| Compound | Symmetry | Case | Method | Result |
|---|---|---|---|---|
| chalcopyrite AgGaSe2 | - | - | DFT-r2SCAN | lowest optical phonon frequency at Γ (imaginary shown as negative) 24.78 cm-1 |
| B20 AlPd | - | - | DFT-r2SCAN | lowest optical phonon frequency at Γ (imaginary shown as negative) 131.5 cm-1 |
| TiIn | P4/mmm | - | GAM | lowest optical phonon frequency at Γ (imaginary shown as negative) 190.8 cm-1 |
| trigonal ordered Cd0.75Hg0.25S0.5Te0.5 | P3m1 | +2% [0001] uniaxial strain | MACE-MPA-0 (machine-learned potential) | lowest optical phonon frequency at Γ (imaginary shown as negative) 23.58 cm-1 |
| orthorhombic intermetallic NiFe3 | Pmmm | - | DFT-r2SCAN | lowest optical phonon frequency at Γ (imaginary shown as negative) 92.15 cm-1 |
| tetragonal indium vanadium oxide InVO4 | I4_1/a | - | DFT-HSE06 | lowest optical phonon frequency at Γ (imaginary shown as negative) 112.7 cm-1 |
| monoclinic scandium niobium oxide ScNbO4 | C2/m | - | DFT-PBEsol | lowest optical phonon frequency at Γ (imaginary shown as negative) 82.63 cm-1; average electronic part of the relative permittivity 4.663; directionally averaged lattice thermal conductivity κL at 300 K 8.672 W/(m K); average κL at 300 K (isotopically pure) 8.675 W/(m K); mean long-wavelength refractive index 2.159 |
| Ni6SiSb | P4/mmm | - | DFT-PBEsol | lowest optical phonon frequency at Γ (imaginary shown as negative) 120.9 cm-1; phonon-induced electrical resistivity parallel to the basal plane at 300 K 18.98 μΩ·cm; phonon-limited electrical resistivity ρc at 300 K 28.53 μΩ·cm; λep 0.170; electron MFP at 300 K 8.712 nm |
| hexagonal zirconium sulfide ZrS2 | P6_3mc | ε_biax = -4.5% in the (0001) plane | rev-vdW-DF2 | lowest optical phonon frequency at Γ (imaginary shown as negative) 23.04 cm-1 |
| tetragonal Lu2MgO6Si | I4/m | - | SevenNet-0 (machine-learned potential) | lowest optical phonon frequency at Γ (imaginary shown as negative) -202.0 cm-1 |
| monoclinic ordered Mg0.25Hg0.75S0.25Se0.5Te0.25 | Cm | (100) plane strained biaxially by +2.4%, remaining dimensions unchanged | DFT-r2SCAN | lowest optical phonon frequency at Γ (imaginary shown as negative) 22.20 cm-1 |
| trigonal indium selenide In2Se | P-3m1 | - | DFT-r2SCAN | lowest optical phonon frequency at Γ (imaginary shown as negative) 81.07 cm-1 |
| orthorhombic intermetallic La2NiCu | Amm2 | - | DFT-r2SCAN | lowest optical phonon frequency at Γ (imaginary shown as negative) 61.24 cm-1 |
| rhombohedral strontium tin telluride Sr4SnTe5 | R-3m | - | DFT-PBEsol | lowest optical phonon frequency at Γ (imaginary shown as negative) 38.00 cm-1 |
| In2Si2O7 | C2/m | - | DFT-HSE06 | lowest optical phonon frequency at Γ (imaginary shown as negative) 110.1 cm-1 |
| orthorhombic scandium nickel germanide Sc2Ni2Ge | Immm | (010) plane strained biaxially by +3%, remaining dimensions unchanged | DFT-PBEsol | lowest optical phonon frequency at Γ (imaginary shown as negative) 107.9 cm-1 |
| trigonal intermetallic MgYAu2Cd2 | P-3m1 | - | DFT-HSE06 | lowest optical phonon frequency at Γ (imaginary shown as negative) 48.55 cm-1 |
| CoPdCu2N | P4/mmm | -4.5% biaxial strain in the (001) plane, other dimensions held | DFT-r2SCAN | lowest optical phonon frequency at Γ (imaginary shown as negative) 151.5 cm-1 |
| Cd7Se6Te | R3m | - | Stillinger-Weber (force field) | lowest optical phonon frequency at Γ (imaginary shown as negative) 27.89 cm-1 |
| orthorhombic ordered Sc0.25In0.5Al0.25N | Pmm2 | - | SevenNet-0 (machine-learned potential) | lowest optical phonon frequency at Γ (imaginary shown as negative) -254.2 cm-1 |
| tetragonal zinc aluminum tin arsenide ZnAl2SnAs4 | I-42m | - | DFT-r2SCAN | lowest optical phonon frequency at Γ (imaginary shown as negative) 84.77 cm-1 |
| Na2Te5 | C2/m | - | DFT-r2SCAN | lowest optical phonon frequency at Γ (imaginary shown as negative) -30.52 cm-1 |
| orthorhombic molybdenum tungsten nitride MoW2N6 | C222 | P = 1 GPa | DFT-PBEsol | lowest optical phonon frequency at Γ (imaginary shown as negative) 13.74 cm-1 |
| SnS2 | R-3m | +0.8% biaxial strain in the (0001) plane | HSE06+D3(BJ) | lowest optical phonon frequency at Γ (imaginary shown as negative) 28.28 cm-1 |